Computed values

Task: estimate the HSE06 hybrid DFT result for the (01-12) surface of Cs<sub>3</sub>Zr<sub>7</sub>BCl<sub>20</sub> (R-3c) (top layer Cl, then Cl, from the bulk band edges).
Answer: EA 2.79 eV

Q: What does r2SCAN meta-GGA give for gadolinium niobate (C2/c)?
A: The heat of formation is -3.41 eV per atom.

Q: What does HSE06 hybrid DFT give for a random alloy of BeTe0.631Se0.369 (F-43m)?
A: The calculated bandgap energy is 2.78 eV.

Q: What does r2SCAN+rVV10 give for the (10-2) surface of monoclinic potassium hexachlorostannate (top layer Cl, then KCl, from the bulk band edges)?
A: The VBM depth below vacuum is 7.43 eV.

Q: What does r2SCAN with HSE06 band edges give for Rb on Li's site in RbLiHfS3 (Cmcm) (remark: further charges may be stable)?
A: The ε(0/+2) − E<sub>v</sub> is 1.02 eV and the E<sub>c</sub> − ε(0/+2) is 1.49 eV.

Task: estimate the r2SCAN meta-GGA result for the (0001) surface of AgIrSbO<sub>6</sub> (P-31c) (top layer half a layer of Ag, then 3 O).
Answer: surface energy σ 0.43 J/m²

Task: estimate the r2SCAN meta-GGA result for the (100) surface of PtCuIn<sub>4</sub> (P4/mmm) (top layer half a layer of CuIn<sub>2</sub>, then PtIn<sub>2</sub>).
Answer: surface energy σ 0.95 J/m²

Task: estimate the r2SCAN meta-GGA result for the (02-21) surface of Ir3Se8 (R-3) (ending in 3 Se over Se).
Answer: change in distance of the outermost Se atoms from the slab midplane on relaxation -0.05 Å